DFT results

* V–I pair (neutral atoms, isolated), lowest-energy electronic solution found, vs. two non-interacting atoms: scalar-relativistic r²SCAN (remark: not checked against measurements) two-body interaction energy at 0.3 Å separation 7809.5 eV, two-body interaction energy at 0.35 Å separation 5276.9 eV, two-body interaction energy at 0.4 Å separation 3712.9 eV, two-body interaction energy at 0.45 Å separation 2699.1 eV, two-body interaction energy at 0.5 Å separation 1986.1 eV, two-body interaction energy at 0.6 Å separation 1086.5 eV
* hydrogenated amorphous silicon carbonitride (SiCN:H) with 21% H (modelled as Si46N32C26H28), reaction Si-H + HF → Si-F + H2 of one molecule with one Si-H bond, at one 1.47 Å bond picked for a low transition state, with the attacked Si bonded to 1 H, 2 N and 1 C, and the leaving H to 1 Si, with the molecule beside it, before it reacts: r²SCAN+rVV10 (remark: the glass is a bond-switching model) distance between the attacked Si and the leaving H 1.48 angstrom, d(Si–F) between the attacked atom and the F from the molecule 3.18 angstrom, distance between the F of the molecule and the transferred H 0.97 angstrom, internuclear distance r between the leaving and transferred H atoms 1.31 angstrom